Computed values

compound, symmetry, system, theory, remark, result
inverse spinel Zn2SnO4, "P4_122, No. 91", "Ba substitutional on Zn, 4c site, 4-fold coordinated by oxygen, average site–O distance 1.99 Å", HSE06, -, "nearest-neighbour Ba–O distance, charge state +2 2.36 Å; off-centre displacement of the Ba atom at charge +2 0.15 Å; nearest-neighbour Ba–O distance, charge state +1 2.32 Å; off-centre displacement of the Ba atom at charge +1 0.12 Å; nearest-neighbour Ba–O distance, charge state 0 2.33 Å; off-centre displacement of the Ba atom at charge 0 0.07 Å"
HfZrO4, P21, "Ba on Hf's site, an ordered alloy", HSE06, this charge state isn't settled, "nearest-neighbour Ba–O distance, charge state -2 2.31 Å; off-centre displacement of the Ba atom at charge -2 0.17 Å"